Calculated properties

According to RPBE on r²SCAN geometries, Co migration by the vacancy mechanism in MoSi2 (space group I4/mmm) (on Mo's site, paired with a vacancy of Mo) (remark: not checked against measurements; an upper bound; a lower path may be missing; activation energies built on it missed their lab check) has a migration barrier within the (001) plane of 5.71 eV, an upper-bound activation energy for migration in three dimensions of 6.10 eV and a maximum saddle-point energy of the dopant-moving jumps, with the lowest dopant–vacancy pair as zero of 3.27 eV. At the r²SCAN+rVV10 level, trisilylamine adsorbed on fluorinated rutile SnO2(110), with 4.7 terminal F and 4.7 bridging F per nm² (coverage 0.78 per nm², reacted: 1 of its Si on 2 F, rearranged, and in the adsorbate 1 Si-H bond opened and 1 N-H bond formed) (remark: not checked against measurements; electrons probably enter the slab's conduction band, so it's sensitive to the cell and method; depends on the slab's thickness; other products may be lower) shows an adsorption energy with surface reaction, referenced to the gas-phase molecule (exothermic negative) of -2.09 eV. At the r²SCAN on r²SCAN+rVV10 geometries level, intact adsorbed AlMe3 on clean monoclinic HfO2(-111) surface (coverage 0.76 per nm²) shows an adsorbate-induced vacuum level shift relative to the adsorbate-free surface of 0.25 eV. At the rev-vdW-DF2 level, the reaction NbCl5* → NbCl4* + Cl* on Si-terminated NbSi2(10-12) precovered with 13.7 Si per nm² (1.53 nm² cell) (remark: this method missed its lab check on clean surfaces' barriers; a ligand has nearly left the adsorbed molecule; the layer has a lower arrangement that the search missed; the surface itself rearranges) shows an ETS − EIS, with the adsorbed reactant as initial state of 0.11 eV. According to RPBE on r²SCAN geometries, the recoil ejection of In from the surface of bare In0.5Ga0.5As(110) (kick 50° from the outward normal at a random open azimuth to the In atom, which has 3 In-As bonds to the surface and lies 0.71 Å below the highest atom, 1.46 nm² cell at 0 K) (remark: not checked against measurements) has an E_removal (neutral In to infinite separation, unrelaxed) of 4.43 eV. According to r²SCAN+rVV10, the etch step CF3I(g) → CF3 (on 1 O and 1 Ti) + I (on 1 Ti) (CF3I breaking its C-I bond) on clean (101) face of anatase-phase TiO2 (1.16 nm² cell) has a μ⊥(products adsorbed) − μ⊥(initial surface) per cell, positive toward the vacuum of -0.40 e Å. According to PBEsol ΔSCF on r²SCAN+rVV10 geometries, a Mo atom (in Cl2MoO2; bonded to 2 O and 2 Cl, and to Cl of the surface) of reacted MoO2Cl2 (turned into Cl3MoO2 (with Cl from the slab, on Si)) on Si0.5Ge0.5(100)-(2×1), with one Cl on each dimer atom (coverage 0.82 per nm²) (remark: not checked against measurements; one random arrangement of the alloy; other products may be lower; less sure, as electrons probably drifted into a level that the hole pulls down; less sure for a transition metal in a compound) has a ΔBE(Mo 3d5/2) vs. Mo bonded to 2 O and 2 Cl in MoO2Cl2(g) of -2.59 eV. According to r²SCAN ΔSCF on r²SCAN+rVV10 geometries, a C atom (in a molecule with no bond to the surface; bonded to 3 H and N; C-N 1.46 Å) of intact adsorbed Sn(NMe2)4 on silylated SiO2 (α-cristobalite, (101) face) with 2.4 –OSi(CH₃)₃ and 2.4 residual OH per nm² (coverage 0.61 per nm²) (remark: its lab check passed, but had no case like this; one of several forms of this termination; at best metastable, as a reacted form is lower) has a C 1s BE (vs. E_vac of the adsorbate-free surface, one-point calibration to experiment) of 289.75 eV. At the PBEsol level, F at the Σ5 (310)[001] symmetric tilt grain boundary in fcc Al (0.99 solute atoms per nm²) (remark: the same calculation in r2SCAN missed its lab check) shows a segregation energy at the most stable site, relative to the most stable site in bulk Al (negative = bound) of -0.55 eV. At the rev-vdW-DF2//r²SCAN+rVV10 level, the reaction Cu(py)2* + Br* → Cu vacancy + CuBr(py)2(g) (py = pyridine) at a top Cu atom (originally bonded to 3 Br) on CuBr(110) slab (1.78 nm² cell) (remark: not checked against measurements; the whole slab distorted, so it may not be the real surface) shows a desorption energy (E_des) of the etch product of 1.85 eV. At the r²SCAN+rVV10 on rescaled rev-vdW-DF2 geometries level, S diffusion toward the bulk at the Ta(110) surface (1.6 S atoms/nm², from its most stable site on the surface to that up to 2.15 Å deep) (remark: not checked against measurements; the saddle leads to a state with a displaced host atom) shows an overall activation energy (no ZPE) of 3.39 eV. At the rev-vdW-DF2 level, CH3CH(CH3)OH(ads) → CH3CH(CH3)O(ads) + H(ads) on Me-amd-precovered (3.1 nm⁻²) Ru(0001) (1.59 nm² cell, Me-amd: N,N'-dimethylacetamidinate) (remark: this method missed its lab check on clean surfaces' barriers; it binds differently on the clean surface; the clean surface's cell may differ in width) shows a coverage-induced shift of the transition-state energy from its clean-surface value, both relative to the gas phase of 0.55 eV. According to RPBE//r²SCAN+rVV10, the reaction O-H* + Y(MeCp)3 → O-Y(MeCp)2* + MeCpH (first ligand exchange) on hydroxylated bixbyite Y2O3(111), OH_br density = 3.1 nm⁻² (br = bridging) (1.94 nm² cell) (remark: r2SCAN+rVV10 missed its lab check on barriers; a higher saddle may lie on the way) has a forward reaction barrier from the adsorbed state of 0.97 eV, an apparent activation energy (TS relative to the separated reactants) of 1.43 eV and a reverse reaction barrier relative to the adsorbed product state of 0.73 eV. According to LC-ωPBE-D3(BJ)/SMD//B3LYP-D4, the Si–Si bond of the Si cluster SiHF2–SiH3 oxidized by aqueous CH3C(O)OOH in the presence of HF (3 further explicit waters, etchant at 1 mol/L, its parts already together, multistep oxidation) (remark: this method missed its lab check) has a Gibbs free energy of association of the separated reactants into the reactant complex at 25 °C of 19.2 kJ/mol, a Gibbs activation energy ΔG‡ of TS1 measured from the separate reactants (3 H transfers with formation of the Si-O bond, 25 °C) of 30.7 kJ/mol, a Gibbs free energy of the intermediate (adduct) relative to the separated reactants at 25 °C of 31.2 kJ/mol, a G(TS2) − G(separated reactants) for Si–O bond making, Si–Si and O–O bond breaking and H transfer at 25 °C of 70.9 kJ/mol and a G(product complex) − G(separated reactants) at 25 °C of -537.6 kJ/mol. At the transition-state theory on rev-vdW-DF2//r²SCAN+rVV10 level, the reaction NH3(g) → NH2* + H* (dissociative adsorption; NH2 goes to the Ge atom and H to the Sn atom) at the two atoms of one dimer (bare Ge and bare Sn) on clean Ge(001)-2×1 (2.56 nm² cell) (remark: r2SCAN+rVV10 missed its lab check on barriers) shows a common logarithm of the barrier-crossing frequency per free site, in s⁻¹, from the gas at 1 Torr and 300 °C of -3.5, a common logarithm of the barrier-crossing frequency per free site, in s⁻¹, from the gas at 1 Torr and 400 °C of -2.6, a common logarithm of the barrier-crossing frequency per free site, in s⁻¹, from the gas at 1 Torr and 500 °C of -2.0, a log10 of the rate coefficient in s⁻¹ for crossing the barrier out of the adsorbed state at 300 °C of -1.1, a log10 of the rate coefficient in s⁻¹ for crossing the barrier out of the adsorbed state at 400 °C of 0.9 and a log10 of the rate coefficient in s⁻¹ for crossing the barrier out of the adsorbed state at 500 °C of 2.4. At the r2SCAN level, As substituting for Si neighboring vanadium substituting for Si in 4H-SiC (on the hexagonal site of Si and the quasi-cubic site of Si, net spin 0 μB at charge +2 and 1 μB at charge +1) (remark: the pair isn't bound at some charges; this method missed its lab check) shows an E(2+/+) - E_VBM of 0.49 eV and an E_CBM - E(2+/+) of 2.12 eV. At the level of a mean-field microkinetic model on RPBE//rev-vdW-DF2 (worse than guessing on published processes), thermal ALD of Rh on Rh(100) from Rh(CH2CHCH2)(CO)2, then O3, then H2 (doses: 10 Pa for 2 s then 100 Pa for 10 s then 100 Pa for 10 s, with 5 s purges) (remark: this model missed its lab check; the model has no sink for the precursor's carbon, so any that stays limits growth; saturation is unsure, as dense layers rebuild the surface; self-limited growth; the outcome rests on a by-product's vapour pressure, which is very unsure) shows a net GPC (Rh, 400 °C) of 0.82 atoms/nm². According to ωB97X-D3(BJ), the product complex of the gas-phase ligand exchange Rh(acac)(cod) + SiH2I2 → Rh(cod)I + SiH2IOC(CH3)(CHC(CH3)(O)) (singlet; acac: acetylacetonate, cod: 1,5-cyclooctadiene) has a Rh-O bond length (bond that breaks during the reaction) of 3.57 Å, a MBO of the Rh–O bond that breaks in the reaction of 0.00, a Si-I bond length (bond that breaks during the reaction) of 3.74 Å, a MBO of the Si–I bond that breaks in the reaction of 0.06, a distance between the Rh and I atoms that become bonded in the reaction of 2.64 Å and a Mayer bond order of the Rh–I bond formed in the reaction of 0.72. At the HISS level, Be on Ga's site next to a vacancy of Ga in zinc-blende GaAs (space group F-43m) (net spin 0 μB at charge 0 and 1 μB at charge -1, in a metastable form at charge -1) (remark: the same atoms are lower as another defect; the spin is unsure; may be a broken-symmetry spin state; this method missed its lab check) shows an E(0/−) - E_VBM of 0.48 eV and an E_CBM - E(0/−) of 1.24 eV. According to r²SCAN + T-matrix and Boltzmann transport, Fe_Al in AlSb (charge -1, 4 unpaired electrons, no free-carrier scattering, 1e20 defects/cm³) (remark: this method missed its lab check on dopants that give free carriers; the defect's scattering is probably a little low; leaves out scattering by the defect's spin or reorientation) has a mean phonon-defect scattering rate at 0.5 THz (force-constant perturbation only) of 0.053 ns⁻¹, a mean phonon-defect scattering rate at 1 THz (force-constant perturbation only) of 1.2 ns⁻¹, a mean phonon-defect scattering rate at 1.5 THz (force-constant perturbation only) of 15 ns⁻¹, a mean phonon-defect scattering rate at 2 THz (force-constant perturbation only) of 45 ns⁻¹ and a mean phonon-defect scattering rate at 3 THz (force-constant perturbation only) of 30 ns⁻¹. According to TASK on r²SCAN+rVV10 geometries, a wurtzite Al0.67Sc0.33N(0001) film sandwiched between Ti-terminated TiN(111) electrodes under short-circuit conditions (8 cation planes thick, ordered alloy with zigzag chains of the rarer cation, rock-salt TiN strained to fit the film, abrupt single-domain model, with Mo in place of the metal of the electrode's first plane at its top interface, polarized away from the top interface) (remark: the same calculation in HSE06 missed its lab check; the electrode is strained by up to 5.6%; an electrode reconstructed) has an electron barrier Φe at the interface with negative bound polarization charge of 1.19 eV, a Φn (P pointing toward the interface) of 2.06 eV, a hole barrier height for polarization directed away from the interface of 2.82 eV and a p-type Schottky barrier with polarisation pointing towards the interface of 1.95 eV. According to rev-vdW-DF2 with HSE06 band edges, Gd_Al in Y3Al5O12 garnet (on the 16a site with 6 O neighbours at a mean 1.92 Å, with the pure elements as reservoirs) (remark: the guest's 4f shell is frozen; not checked against measurements) has a formation energy (EF = Eg/2) of 0.77 eV and a q minimizing the formation energy E_f(q) at EF = Eg/2 above the VBM of 0.00 e. At the r²SCAN+rVV10 level, ZrCl4 on F/H-terminated AlN(10-10) (one F atop every surface Al, one H atop every surface N) (coverage 1.08 per nm², intact) shows a d_min(Zr_ads-F_surf) of 2.34 Å, a d_min(H···Cl) for N-H···Cl hydrogen bonds donated by the surface of 2.42 Å and a largest-magnitude change in Zr-Cl bond length on adsorption (signed) of 0.120 Å. According to HSE06 ΔSCF on r²SCAN+rVV10 geometries, an N atom (bonded to 2 C and Zr, and to Zr of the surface; one of 2 alike) of intact adsorbed Zr(NEtMe)4 on clean monoclinic ZrO2(-111) surface (coverage 0.75 per nm²) (remark: not checked against measurements) has a N 1s core-level shift with respect to N bound to 2 C and Zr in gaseous Zr(NEtMe)4 of -0.09 eV.